Simulation summary

compound & space group & system & lab value & theory & result \\
\hline
NbTiSe$_4$ & P2/m & under biaxial strain of +1% in the (001) plane & - & r2SCAN+D3(BJ) & electronic density of states near the Fermi level (within about 0.2 eV) 0.480 states/eV per atom; total energy per atom referenced to zero strain 1.952 meV atom⁻¹; mean in-plane normal stress in the tension-positive convention 1.428 GPa \\
corundum-type V2O3 & R-3c & - & ordered moment = 1.2 μB (for V) & DFT (LDA) & electronic density of states near the Fermi level (within about 0.2 eV) 0.715 states/eV per atom; spin polarisation near the Fermi level 56.29 %; maximum spin magnetic moment on a single atom 1.288 μB \\
RuV$_2$Ti & F$\bar{4}$3m & - & - & DFT-HSE06 & electronic density of states near the Fermi level (within about 0.2 eV) 0.952 states/eV per atom; ⟨v$_F$⟩ 4.434 10⁵ m/s; C11 300.4 GPa; C12 185.0 GPa; C44 -27.22 GPa \\
NbW2S4Te2 & Cm & at 1.5 GPa & - & rVV10 & electronic density of states near the Fermi level (within about 0.2 eV) 0.434 states/eV per atom \\
dhcp Pd & - & +1.6% strain along the [11$\bar{2}$0] axis, no transverse cell relaxation & - & DFT-r2SCAN & electronic density of states near the Fermi level (within about 0.2 eV) 2.141 states/eV per atom; ⟨v$_F$⟩ 2.333 10⁵ m/s; total energy per atom referenced to zero strain 2.685 meV atom⁻¹; stress along the uniaxial loading direction (positive for tension) 3.261 GPa \\
CuPt & P4/nmm & - & - & DFT-HSE06 & electronic density of states near the Fermi level (within about 0.2 eV) 0.376 states/eV per atom; ⟨v$_F$⟩ 8.431 10⁵ m/s \\
PtSnTe3S & P3m1 & +1% uniaxial strain along [11-20] & - & HSE06+D3(BJ) & electronic density of states near the Fermi level (within about 0.2 eV) 0.380 states/eV per atom; total energy per atom referenced to zero strain 0.502 meV atom⁻¹; stress along the uniaxial loading direction (positive for tension) 0.678 GPa \\
Cu$_2$MgCa$_3$ & P4/mmm & under biaxial strain of -0.5% in the (100) plane & - & DFT-HSE06 & electronic density of states near the Fermi level (within about 0.2 eV) 0.684 states/eV per atom \\
Ti$_4$C & I4$_1$/amd & - & - & DFT-HSE06 & electronic density of states near the Fermi level (within about 0.2 eV) 0.722 states/eV per atom \\
FrPtF6 & R-3m & +2% biaxial strain in the (0001) plane, other dimensions held & - & DFT-PBEsol & electronic density of states near the Fermi level (within about 0.2 eV) 1.735 states/eV per atom; total energy per atom referenced to zero strain 1.271 meV atom⁻¹; mean in-plane normal stress in the tension-positive convention 0.341 GPa \\
RhV & P2/m & - & - & DFT-PBEsol & electronic density of states near the Fermi level (within about 0.2 eV) 0.735 states/eV per atom \\
Ga$_2$CuRu & P4/mmm & lattice fixed to that of RuIrGa$_2$ & - & DFT-PBEsol & electronic density of states near the Fermi level (within about 0.2 eV) 0.486 states/eV per atom \\